Crystal  Symmetry  Case  Functional  Result
orthorhombic NbWO₄  Cmmm  -  PET-MAD-S 1.6 (machine-learned potential)  volume per atom 11.4 A^3/atom
monoclinic BeCd₄Se₂Te₃  Cm  +2% strain along [001], no Poisson relaxation  PET-OMAD-S+D3(BJ) (machine-learned potential)  strain-induced change in total energy 2.268 meV atom⁻¹; uniaxial stress (+ tensile, − compressive) 1.296 GPa